compound, space group, case, method, remark, result
HfTi3O8, Cm, +1.2% shear strain between [001] and [010], GFN1-xTB (tight binding), -, calculated smallest direct gap 2.064 eV
Co2Cu, P-3m1, -, PBEsol, -, volume 10.7 Å³ per atom
Hg2STe, Pmmn, -, SCAN, -, density of states within about 0.2 eV of the Fermi level 0.414 states/eV per atom
ZrGe2SiO8, Pmmm, -, rigid-ion Morse (force field), -, bulk modulus 283 GPa
TiCrN2, P4/mmm, fixed TiMoN2 cell, PBE, -, mean distance to the nearest neighbour 2.141 Å; mean distance from the Cr site to its 6 nearest neighbours 2.145 Å
CaPb, P4/mmm, -, LDA, -, volume 27.2 Å³ per atom
WSSe, -, "ultrathin sheet, in-plane strain: +1%, biaxial", SevenNet-0 (machine-learned potential), without LO-TO splitting, top optical phonon 386 cm⁻¹
WMo3O12, Pm, -, HSE06@PBE, -, calculated smallest direct gap 3.940 eV
Hg2NiF4, Imma, -, PBE+U, -, volume 17.1 Å³ per atom
Ba2LaRu3O9, P-3m1, -, PET-OMat-S (machine-learned potential), -, bulk modulus 159 GPa
TiTe2, -, sheet, r²SCAN, doubtful, work function 4.96 eV
GaAs, P63/mmc, -, LAK, -, density of states within about 0.2 eV of the Fermi level 0.412 states/eV per atom; energy relative to the zinc blende structure 592.7 meV/atom
SnGe, P63mc, -1.2% (11-20) biaxial strain, PBE, -, strain normal to the (11-20) plane 0.660 %
Ti2NbVSi8, C222, -, PET-MAD-S 1.6 (machine-learned potential), without LO-TO splitting, top optical phonon 434 cm⁻¹
Cs2In2Br3F3, R3m, +3.6% (0001) biaxial strain, PET-OMat-S (machine-learned potential), -, volume 31.8 Å³ per atom
Nb2WMo, Cmm2, +1.6% uniaxial strain along [100], PET-MAD-S 1.6 (machine-learned potential), -, volume 17.1 Å³ per atom